Calculated properties

Nb3TiB8 in P6/mmm, plane: (0 0 1), along: 1 0 0 by r²SCAN → (001)[100] ideal shear strength 37.6 GPa, shear strain at peak stress 30 %
niobium monoboride (NbB) in I41/amd, plane: (0 0 1), along: 1 0 0 by r²SCAN → (001)[100] ideal shear strength 35.1 GPa, shear strain at peak stress 25 %
Ba4Ti3TaO12 in P4/mmm, plane: (0 0 1), along: 1 0 0 by r²SCAN → (001)[100] ideal shear strength 30.5 GPa, shear strain at peak stress 30 %
Sc2WCoOs4B2 in P4/mbm, plane: (0 0 1), along: 1 0 0 by r²SCAN → (001)[100] ideal shear strength 30.1 GPa, shear strain at peak stress 25 %